Simulation summary

Task: estimate the DD-PBE0 on HSE06 geometries result for tin on the silicon site neighboring a native oxygen interstitial in α-quartz SiO2 (charge +1, spin 1/2, about C1 symmetry, nucleus: Si with 4 O at 1.60 to 1.62 Å, 3.5 Å from the atom with the most spin).
Answer: net spin on the atom (in its Voronoi cell) 0.000 electrons

Q: What does ωB97M-V//ωB97X-D3(BJ) give for the gas-phase Hf(CH3O)4 + Si2H6 silylation product complex before separation into Hf(CH3O)3(SiH3) and SiH3OCH3 (singlet) (remark: not checked against measurements)?
A: The enthalpy at 298 K relative to the separated reactants is -1.5 kJ/mol.

Task: estimate the r²SCAN with a full core hole result for an O atom (neighbours Zn at 2.05 Å (which has 4 O), Zn at 2.05 Å (4 O), In at 2.10 Å (5 O), In at 2.21 Å (5 O)) in amorphous InGaZnO4 of low density (4.75 g/cm³) (defect-free, quenched sample 4, 1 eV broadening, energy scale calibrated to ZnO's measured peak) (remark: not checked against measurements; a learned potential made the glass).
Answer: peak cross-section of the O K-edge absorption (1st of 4 peaks) 0.91 Mb, peak cross-section of the O K-edge absorption (2nd of 4 peaks) 0.98 Mb, peak cross-section of the O K-edge absorption (3rd of 4 peaks) 0.83 Mb and peak cross-section of the O K-edge absorption (4th of 4 peaks) 0.41 Mb

Task: estimate the r²SCAN+rVV10 result for CF2 adsorbed on the hydroxylated anatase TiO2 (001) surface (4.7 terminal OH nm⁻²) (coverage 0.78 per nm², intact) (remark: the gap nearly closes, so it's sensitive to the cell and method; the real surface's reconstruction is left out; a bond of the surface opens).
Answer: net Bader charge on the adsorbate 1.06 e and vacuum level shift on adsorption -0.74 eV

Task: estimate the PBEsol ΔSCF on HSE06+D3(BJ) geometries result for an O atom (bonded to 4 Hf at 2.12 to 2.43 Å; 3.1 Å into the amorphous HfO2 from the interface) in a stack of amorphous HfO2/monolayer MoS2 stack (remark: atoms' shifts narrowly missed their lab check; one small model of the interface).
Answer: core-level O 1s binding-energy shift (relative to the mean line inside the amorphous HfO2) 0.02 eV, initial-state part of the O 1s shift (relative to the mean line inside the amorphous HfO2) 0.03 eV and final-state (screening) part of the O 1s shift (relative to the mean line inside the amorphous HfO2) -0.01 eV

Task: estimate the DD-PBE0 on HSE06 geometries result for the vacancy neighboring the oxygen interstitial in Si (charge -1, spin 1/2, about C2v symmetry, nucleus: Si with 4 Si at 2.35 to 2.36 Å, 3.94 Å from the atom with the most spin, mean of 4 alike).
Answer: net spin on the atom (in its Voronoi cell) 0.018 electrons

Task: estimate the PBEsol result for cleavage along a (0001) plane doped with As at Co sites in Co (#194) (4.78 As per nm² or 1 per 4 primitive cells of the plane, neutral cell, cut between atomic planes 1.98 Å apart).
Answer: largest atomic magnetic moment (at a rigid opening of 2.2 Å) 1.76 μB and largest atomic magnetic moment (rigidly separated, far apart) 1.76 μB

Task: estimate the PBEsol result for wurtzite Al0.67Sc0.33N in which Be replaces 2.08% of the cations and O replaces 2.08% of the anions (stress-free, one quasi-random Al31Sc16BeN47O cell, uniform polarization reversal through the layered hexagonal structure) (remark: not checked against measurements).
Answer: switching barrier 57.6 meV per formula unit, energy of the reversed state relative to the start, with the dopants left in place 1.5 meV per formula unit and spontaneous polarization (half the charge switched along c) 107.9 μC/cm²